Calculated properties

We ran DFT (LDA) on the Ba₂ScO₄ (001) surface [I4/mmm, no. 139] (film thickness 6.6 Å) and found that its density of states within about 0.2 eV of the Fermi level is 1.309 states/eV per atom.
When Fe substituting for Cu (site 1 of 2) in Cu₃Si [Pmmn, no. 59] (1 in every 24 substituted) is calculated with DFT-PBEsol, the substitution energy is 0.08 eV.
When a 2D slab of NpI₃ [Cmcm, no. 63] (1L) is calculated with HSE06+D3(BJ), the computed band gap is 2.73 eV.
We ran hybrid DFT (HSE06) on the (10-10) surface of BaMg2 [P63/mmc] (17.0 Å film) (remark: doubtful: it includes the strain energy of another functional's geometry) and found that its surface energy is 0.46 J/m².
We ran DFT (r2SCAN) on Pt substituting for Ta in cubic KTaO₃ (1 in every 7 substituted) and found that its net spin moment of the cell is 0.999 μB and its largest spin moment on one atom is 0.341 μB.
We ran hybrid DFT (HSE06) on neutral Ta on the Mo site in TaMo₂ [I4/mmm, no. 139] (Ta-rich environment, 27 atoms per supercell) (remark: doubtful: it includes the strain energy of another functional's geometry) and found that its formation energy is -0.18 eV.
We ran r2SCANh on CdZnS₂ [Cm, no. 8] and found that its computed widest gap near the Fermi level is 2.552 eV and its computed gap between filled and empty levels is 2.552 eV.
We ran SCAN0 on Ag₂HgSnSe₂Te₂ [C2, no. 5] and found that its computed widest gap near the Fermi level is 1.023 eV and its computed gap between filled and empty levels is 1.023 eV.
When Rh substituting for Mn in MnGaGe [P4/nmm, no. 129] (1 in every 8 substituted) is calculated with DFT-PBEsol, the substitution energy is -0.65 eV.
We ran hybrid DFT (HSE06) on the AuInTe₂ (100) surface [P2₁, no. 4] (film thickness 20.5 Å) and found that its computed smallest direct gap is 1.120 eV.
We ran WC on the SrZnRhSn₂ (100) surface [P4/nmm, no. 129] (film thickness 9.1 Å) and found that its work function is 3.83 eV.
When AgCuZn2 [R-3m] is calculated with MACE-MPA-0 (machine-learned potential), the lowest optical phonon at the zone centre (negative if imaginary) is 56.56 cm⁻¹.
When a neutral P vacancy in CaP2O4H4 [C2/c] (44-atom cell) is calculated with HISS (remark: doubtful), the computed widest gap near the Fermi level is 3.570 eV.
We ran hybrid DFT (HSE06) on SrMg₅Te₆ [C2/m, no. 12] and found that its volume is 27.9 Å³ per atom.
When the CoPd₂Ni₅ (001) surface [Immm, no. 71] (film thickness 22.5 Å) is calculated with DFT-PBEsol, the density of states within about 0.2 eV of the Fermi level is 1.325 states/eV per atom, the spin polarisation near the Fermi level is -70.04 % and the largest spin moment on one atom is 1.786 μB.
We ran hybrid DFT (HSE06) on LuAlSi [Cmcm, no. 63] (remark: doubtful: it includes the strain energy of another functional's geometry) and found that its formation energy is -0.64 eV per atom.
We ran BLYP on the NiSn₃ (10-10) surface [P6₃/m, no. 176] (film thickness 12.2 Å) and found that its computed band gap is 0.00 eV.
We ran DFT (r2SCAN) on the Mn₂Ga₂Ge (10-10) surface [P-3m1, no. 164] (film thickness 10.6 Å) and found that its net magnetic moment is 1.33 μB per atom.
When the (101) surface of AuCuIn4 [P4/mmm] (3.7 Å film) is calculated with DFT-PBEsol, the surface energy is 0.67 J/m².
When Hf₆CuZn₅ [C2/m, no. 12] is calculated with v2-sregTM, the density of states within about 0.4 eV of the Fermi level is 0.686 states/eV per atom.
When Hf3Ti3C2N4 [P4mm] is calculated with DFT-PBEsol, the density of states within about 0.4 eV of the Fermi level is 0.296 states/eV per atom.
When a neutral Au interstitial in AuAsTe4 [C2/m] (36-atom cell) is calculated with hybrid DFT (HSE06), the density of states within about 0.4 eV of the Fermi level is 0.439 states/eV per atom.
When Pb substituting for In (5-fold site) in SrMgIn3 [I-4m2] (1 in 15) is calculated with PET-OMAD-S (machine-learned potential), the substitution energy is 0.25 eV.
When CdHgS₂ [P4/mmm, no. 123] is calculated with mTASK, the reflectance at 589 nm is 23.20 %, the refractive index at 589 nm is 2.842, the extinction coefficient at 589 nm is 0.199, the refractive index at 193 nm is 1.382 and the extinction coefficient at 193 nm is 2.022.